Simulation summary

RPBE on r²SCAN geometries predicts that an extra Pd atom in amorphous NbN (relaxed from the largest voids, mean over sites) (remark: the same calculation in r2SCAN missed its lab check; a learned potential made the glass; the glass settled further at some sites; single hops understate the barrier to diffusion) has a barrier of the easiest single hop of 1.96 eV and a solution energy at the easiest hop's saddle (against bulk Pd) of 2.66 eV.
PBEsol on r²SCAN geometries gives an additional palladium atom in the amorphous W36Si14N50 matrix (largest-void insertion with ionic relaxation, mean of the per-site values) (remark: the same calculation in r2SCAN missed its lab check; a learned potential made the glass; single hops understate the barrier to diffusion) a barrier of the easiest single hop of 0.94 eV.
PBEsol on r²SCAN geometries gives an additional niobium atom in the amorphous Mo2C matrix (largest-void insertion with ionic relaxation, mean of the per-site values) (remark: the same calculation in r2SCAN missed its lab check; a learned potential made the glass; single hops understate the barrier to diffusion) a barrier of the easiest single hop of 2.66 eV and a solution energy at the easiest hop's saddle (against bulk Nb) of 3.09 eV.